Simulation summary

r²SCAN with spin–orbit coupling gives Rh<sub>2</sub>IrPt<sub>9</sub> in P4/mmm a μ<sub>orb</sub> of Rh (spins ∥ c) of 0.033 μ_B, a μ<sub>orb</sub> of Ir (spins ∥ c) of -0.016 μ_B, a μ<sub>orb</sub> of Rh (spins ∥ [110]) of 0.038 μ_B and a μ<sub>orb</sub> of Ir (spins ∥ [110]) of 0.002 μ_B. DFT (r2SCAN) gives Fr<sub>3</sub>Ir<sub>2</sub>O<sub>6</sub> in R-3 a total spin magnetic moment with spin-orbit coupling of 0.86 μB per formula unit.